{"compound": "In2SSe2", "space_group": "Cc", "method": "optB88-vdW", "remark": "doubtful: it includes the strain energy of another functional's geometry", "formation energy per atom [eV per atom]": -0.5}
{"compound": "KGaTe2", "space_group": "I4/mcm", "method": "SevenNet-0 (machine-learned potential)", "formation energy per atom [eV per atom]": -0.7}
{"compound": "Rh4Sb3AsSe4", "space_group": "R3", "method": "r2SCAN meta-GGA", "formation energy per atom [eV per atom]": -0.6}
{"compound": "PtGaGe", "space_group": "F-43m", "method": "r2SCAN+rVV10", "formation energy per atom [eV per atom]": -0.5}
{"compound": "SrH4O2BrCl", "space_group": "Cm", "method": "r2SCAN meta-GGA", "formation energy per atom [eV per atom]": -1.6}
{"compound": "Au2InScSe3S", "space_group": "P1", "method": "DFT (PBEsol)", "formation energy per atom [eV per atom]": -0.6}
{"compound": "Y3GaN", "space_group": "Pm-3m", "method": "r2SCAN meta-GGA", "formation energy per atom [eV per atom]": -1.1}
{"compound": "Ta2NbW5", "space_group": "Pmm2", "method": "MS-B86bl", "formation energy per atom [eV per atom]": 0.1}
{"compound": "Ba3GaO", "space_group": "Pm-3m", "method": "r2SCAN meta-GGA", "formation energy per atom [eV per atom]": -1.3}
{"compound": "RbK3N4F2", "space_group": "Cm", "method": "HSE06 hybrid DFT", "formation energy per atom [eV per atom]": -1.1}
{"compound": "Al3As2Sb", "space_group": "Imm2", "method": "MACE-MPA-0+D3(BJ) (machine-learned potential)", "formation energy per atom [eV per atom]": -0.3}
{"compound": "HfTi2GeO8", "space_group": "P2/m", "method": "HSE06 hybrid DFT", "formation energy per atom [eV per atom]": -2.9}